First-principles data

PBEsol gives WMoO6 (space group Amm2) (-1% biaxial strain in the (001) plane) a volume of 13.8 Å³ per atom.

PBEsol predicts that a two-dimensional (2D) nanosheet of gallium monotelluride (remark: doubtful) has a hole mass (harmonic mean over directions) of 2.214 m_e.

PBE predicts that Cu2InAlO4 (space group P-3m1) (-0.8% biaxial strain in the (0001) plane) has a mean electron effective mass of 0.53 electron masses.

PBE predicts that monoclinic CoBiTe (space group #10) has a shortest distance from Bi to its first shell of neighbours of 2.654 Å and a longest distance from Bi to its first shell of neighbours of 2.663 Å.